Simulation summary

We ran r²SCAN with HSE06 band edges on a F-on-S substitution (F_S) in K1 Na1 S1 [Pnma] and found that its (1+/0) donor level above the valence band is 2.89 eV and its (1+/0) donor level below the conduction band is 0.72 eV. We ran r²SCAN with HSE06 band edges on a S vacancy (V_S) in SrAl₂S₄ (strontium thioaluminate) [Fddd] (Wyckoff position 32h (0.0, 0.25, 0.67)) (remark: further charges may be stable) and found that its (2+/0) transition level above the valence band is 2.19 eV, its (2+/0) transition level below the conduction band is 2.63 eV, its (0/1-) acceptor level above the valence band is 4.20 eV, its (0/1-) acceptor level below the conduction band is 0.61 eV, its (1-/2-) double acceptor level above the valence band is 4.54 eV and its (1-/2-) double acceptor level below the conduction band is 0.28 eV. We ran r²SCAN+rVV10 with HSE06 band edges on a Cl-on-Se substitution (Cl_Se) in beta-indium monoselenide (remark: further charges may be stable) and found that its (1+/1-) transition level above the valence band is 1.14 eV and its (1+/1-) transition level below the conduction band is 0.06 eV. When a La-on-Ba substitution (La_Ba) in BaAl(BO₃)F₂ (BABF) [P6̄2c] is calculated with DFT-HSE06 (remark: further charges may be stable), the (1+/1-) transition level above the valence band is 7.16 eV, the (1+/1-) transition level below the conduction band is 1.15 eV, the (1-/3-) transition level above the valence band is 7.87 eV and the (1-/3-) transition level below the conduction band is 0.43 eV. We ran PBE0 on Mg on Si's site next to S on O's site in alpha-quartz SiO2 [P3221] (remark: Mg_Si–S_O(+3) has rearranged away from the named sites; Mg_Si–S_O(+3) may not be converged; the host may rearrange around Mg_Si–S_O(+3)) and found that its (3+/2+) triple donor level above the valence band is 1.11 eV. When a Sr vacancy (V_Sr) in P2 S6 Sr2 [P2₁/c] is calculated with r²SCAN with HSE06 band edges (remark: further charges may be stable), the (1+/2-) transition level above the valence band is 0.75 eV and the (1+/2-) transition level below the conduction band is 3.52 eV. We ran DFT-HSE06 on the complex formed by an Y-on-La substitution and a native O interstitial (Y_La–Oᵢ) in A-lanthanum oxide and found that its (2+/0) transition level above the valence band is 1.10 eV, its (2+/0) transition level below the conduction band is 4.21 eV, its (0/2-) transition level above the valence band is 2.30 eV and its (0/2-) transition level below the conduction band is 3.01 eV. We ran r²SCAN+rVV10 with HSE06 band edges on interstitial S in I-Cu2WS4 [I-42m] and found that its (1+/0) donor level above the valence band is 0.48 eV, its (1+/0) donor level below the conduction band is 1.85 eV, its (0/1-) acceptor level above the valence band is 2.32 eV and its (0/1-) acceptor level below the conduction band is 0.01 eV.